DFT results

When Ta on Si's site in diamond cubic Si (Fd-3m) (charge 0, spin 1/2, about D2d symmetry, nucleus: Si with 4 Si at 2.35 to 2.36 Å, 3.9 Å from the atom with the most spin, mean of 8 alike) is calculated with HSE06 hybrid DFT (remark: the isotropic part lacks core polarization), the ²⁹Si A-tensor principal component of least magnitude is -30.5 MHz, the ²⁹Si principal hyperfine coupling constant (intermediate in magnitude) is -30.5 MHz and the largest-magnitude principal value of the ²⁹Si hyperfine tensor is -34.1 MHz.